A surface Si atom (bonded to 3 Si, and to Ga of the adsorbate; level with the adsorbate-free surface's top heavy atom) beside the adsorbed product of the step Si-H* + GaMe3 → Si-GaMe2* + CH4 on H/Si(100)-(2×1) (1 ML, one H per dimer atom) (coverage = 0.85/nm2) was studied in r²SCAN on r²SCAN+rVV10 geometries (remark: the product may have lower forms), where its Q_Bader of Si (ground state) equals -0.02 e and its Bader charge on core-ionised Si, counting the hole's positive charge equals -1.30 e.

CCC on the (10-15) surface of ruthenium was studied in optB88-vdW//rev-vdW-DF2 (remark: the same calculation in rev-vdW-DF2 missed its lab check), where its formation energy ΔE_f with respect to gaseous CH4 and H2 equals 4.01 eV.

Within r²SCAN+rVV10, the band of the antisymmetric Si-O stretch of O bonded to C and Si (mixed with the skeletal bend at Si bonded to C and three O; one mode per cell) at the reacting site after the step O-H* + SiPh(OMe)3 → O-SiPh(OMe)2* + MeOH on (101) surface of α-cristobalite SiO2 with 4.9 Q³ silanols/nm² (cell area 1.6 nm²) (remark: the product may have lower forms) is found to have an average length of the stretching bonds of 1.639 angstrom, a Cartesian IFC between the bonded atoms in the bond direction of 23.8 eV/Å² and a proportion of the band due to the named motion of 51 %.

Within r2SCAN meta-GGA, low-density amorphous InGaZnO4 (5.24 g/cm³) with one O atom replaced by N (O site originally coordinated by two Ga at 1.81 and 1.85 Å and one Zn at 2.01 Å) (remark: a learned potential made the glass; not checked against measurements, and a related check on crystals missed; one site in one model; may include the glass's own relaxation; includes a lasting rearrangement of the glass) is found to have a (+/-) defect level above the top of the valence band of 0.61 eV.

Within a mean-field microkinetic model on rev-vdW-DF2 (worse than guessing on published processes), thermal ALD of Al3Ta on Al-terminated Al3Ta(110) from TaI5, then AlI3, then H2 (doses: 10 Pa for 2 s then 100 Pa for 10 s then 100 Pa for 10 s, with 5 s purges) (remark: this model missed its lab check; growth from the precursor alone may be false; no growth of Al3Ta, with solid Ta3I7 favoured; that may be false, as this functional puts deposition too far uphill) is found to have a net number of Al atoms deposited per unit area per cycle at 200 °C of 0.00 atoms/nm² and a net number of Ta atoms deposited per unit area per cycle at 200 °C of 0.00 atoms/nm².

a complex of one Hf-site Al dopant and one O vacancy at the (011)-oriented head-to-tail 90° domain wall of polar orthorhombic Hf0.5Zr0.5O2 (Pca21) (a twin that exchanges b and c, by the operation (a,c,b), cations ordered in planes that alternate along a, charge +1, defect at (0, 0, 0) and (0.25, -0.25, -0.25) of the non-polar parent's cell, 3-fold O site, one defect per 75 Å² of wall) was studied in r²SCAN+rVV10 (remark: not checked against measurements; the periodic cell distorts the wall's potential step; uncorrected for its images' field, which can attract the wall), where its abs(E_domain 1 − E_domain 2) of the defect equals 0.000 eV.

W at the Σ5 (210)[001] symmetric tilt grain boundary in fcc Ir (one solute atom per 0.83 nm²) was studied in r2SCAN meta-GGA (remark: this method missed its lab check), where its lowest segregation energy, referenced to a substitutional site in bulk Ir (negative values favour segregation) equals -0.11 eV.

A surface N atom (bonded to 2 H and 2 Si; donating 2 H bonds to N; 1.4 Å below the adsorbate-free surface's top heavy atom) beside the adsorbed product of the step N-MoF5* + NH3 → N-MoF4(NH2)* + HF (earlier: MoF6 binds at N-H and loses F as HF) on β-Si3N4(0001) with 6.0 NH2 and 6.0 NH per nm² (coverage 0.67 per nm²) was studied in PBEsol ΔSCF on r²SCAN+rVV10 geometries (remark: its lab check passed, but had no case like this; the product may have lower forms), where its N 1s core-electron binding energy (CEBE) from the adsorbate-free substrate's vacuum level on a scale anchored to one measured line equals 403.10 eV and its N 1s BE shift from the substrate signal equals 2.55 eV.

Within HSE06 on r²SCAN geometries, a Ga atom (bonded to 4 O; 2.63 Å from the defect) at an O vacancy holding one H (charge -1; as H on metal; the missing O was bonded to 1 In and 3 Ga; nearest metals Ga at 1.8 Å, Ga at 2.2 Å, In at 2.2 Å, Ga at 2.4 Å and Ga at 3.0 Å) in amorphous multicomponent oxide with In, Ga and Zn cations in a mole ratio of 1:3:2 (remark: such values missed their lab check; a learned potential made the glass; metals trap two of the electrons, and in HSE06 such forms are almost never as stable as charge +1; includes a lasting rearrangement of the glass) is found to have a ⁷¹Ga C_Q of 14.9 MHz.

Within transition-state theory on optB88-vdW//r²SCAN+rVV10, the reaction [C4H3N]H* + HfCp(NMe2)3 → [C4H3N]Hf(C5H5)(NMe2)2* + HNMe2 (HfCp(NMe2)3 = (cyclopentadienyl)tris(dimethylamido)hafnium) at a full inhibitor layer of pyrrole (bound by pyrrole → C4H4N* + ½ H2; 4.7 per nm²), less one molecule per cell, on pristine W(110) (A = 1.48 nm², P = 10 Pa) (remark: not checked against measurements; from a constrained structure, not a true saddle; with estimated vibrations) is found to have an Arrhenius activation energy of the reaction from the adsorbed state at 250 °C of 0.67 eV, a log10[k(250 °C)/s⁻¹] for the adsorbed precursor state reacting of 1.7, a log10(k_−1/s⁻¹) for the reverse step at 250 °C of 10.6 and a log10 of the reaction probability per surface collision at 250 °C of -5.7.

Within HSE06 ΔSCF on r²SCAN+rVV10 geometries, a Cl atom (in Cl3HMoO; bonded to Mo; one of 3 alike) of the adsorbed product of the step O-MoCl4* + H2O → O-MoCl3(OH)* + HCl (earlier: MoCl5 binds at O-H and loses Cl as HCl) on hydroxylated α-Al2O3(0001) termination with 15.3 μ-OH/nm² (coverage = 0.73/nm2) (remark: not checked against measurements; the product may have lower forms) is found to have a Cl 2p3/2 binding energy shift relative to Cl bonded to H in gas-phase HCl of -4.59 eV.

Within r²SCAN+rVV10, one Re atom on free-standing monolayer 1H-MoS2 with one S vacancy in the upper face (where it lands from below) (remark: this method missed its lab check) is found to have an out-of-plane position relative to the sheet centre plane of -2.50 angstrom.

a free-standing (001) film of 6 cation layers cut from polar orthorhombic (Pca21) HfO2 (polar axis c, at -1.5% biaxial strain, with 1 × (OH⁻ added on the positive face and H⁺ added on the negative face) per 25 Å² cell) was studied in PBEsol on r²SCAN+rVV10 geometries (remark: not checked against measurements; rough, as the bare film leaves this phase), where its H2O adsorption energy per pair of charges placed on the faces, relative to the clean slab (negative if exothermic) equals -0.713 eV.

gaseous As(NH2)2 (name: diamidoarsenic) was studied in binary-encounter-Bethe (BEB) theory on Hartree-Fock orbitals with an ωB97M-V threshold (remark: not checked against measurements), where its total electron-impact ionization cross section Q_ion(50 eV) equals 8.75 Å², its total electron-impact ionization cross section Q_ion(70 eV) equals 9.09 Å², its total electron-impact ionization cross section Q_ion(100 eV) equals 8.73 Å², its total electron-impact ionization cross section Q_ion(200 eV) equals 6.80 Å², its total electron-impact ionization cross section Q_ion(500 eV) equals 3.94 Å² and its total electron-impact ionization cross section Q_ion(1000 eV) equals 2.37 Å².

Within r²SCAN with semicore states, an In atom (bonded to 6 O at 2.08 to 2.33 Å) in amorphous In-Ga-O with In:Ga = 1:1 (sample 4, generated by quenching, no defect introduced) (remark: such values missed their lab check, which had only other elements; a learned potential made the glass) is found to have a C_Q (e²qQ/h) of ¹¹⁵In of -175 MHz.

Ta at the Σ13 (510)[001] STGB in bcc Mo (most open Mo substitutional site, solute coverage 1/0.76 nm⁻²) was studied in r2SCAN meta-GGA (remark: this method missed its lab check), where its energy of the segregated solute minus that of the solute on a substitutional site in bulk Mo equals -0.35 eV.